Computed values

## SrSc$_2$TiS$_6$ (#164)
r2SCAN results
magnetic moment: 0.0 μB/atom

## CuInZrTe$_4$ (#12)
r²SCAN+rVV10 results
magnetic moment: 0.0 μB/atom

## B3 BeS
r²SCAN+rVV10 results
magnetic moment: 0.0 μB/atom

## NiBTe3 (P-31m)
r²SCAN+rVV10 results
magnetic moment: 0.0 μB/atom

## Mg$_5$Be$_7$As$_8$ (#156)
r²SCAN+rVV10 results
magnetic moment: 0.0 μB/atom

## Li$_5$AgHg$_3$Sb$_4$ (#111)
r²SCAN+rVV10 results
magnetic moment: 0.0 μB/atom

## ZnRh$_2$SnO$_6$ (#4)
r²SCAN+rVV10 results
magnetic moment: 0.0 μB/atom

## Hg$_5$W$_{18}$O$_{54}$ (#157)
HSE06 results
magnetic moment: 0.0 μB/atom

## RuIrTeO$_6$ (#4)
r²SCAN+rVV10 results
magnetic moment: 0.0 μB/atom

## PtF$_2$ (#14)
r2SCAN results
magnetic moment: 0.0 μB/atom

## CsPO$_3$ (#19)
r²SCAN0 results
magnetic moment: 0.0 μB/atom

## CaAuSF (#67)
r2SCAN results
magnetic moment: 0.0 μB/atom

## CaAlO$_2$ (#74)
r2SCAN results
magnetic moment: 0.0 μB/atom

## Zn$_3$Sb$_2$P$_4$ (#4)
r²SCAN+rVV10 results
magnetic moment: 0.0 μB/atom

## LaNbO (#129)
r2SCAN results
magnetic moment: 0.0 μB/atom

## Fe$_7$Al$_4$Ge$_6$ (#229)
r2SCAN results
magnetic moment: 0.6 μB/atom